Simulation summary

Task: estimate the r2SCAN meta-GGA result for VRuSi in Ima2.
Answer: magnetization M 0.00 Bohr magnetons per atom

Q: What does r2SCAN+rVV10 give for Re2O5(SO4)2 in Pba2?
A: The S–O nearest-neighbor distance is 1.41 Å and the Re–O nearest-neighbor distance is 1.68 Å.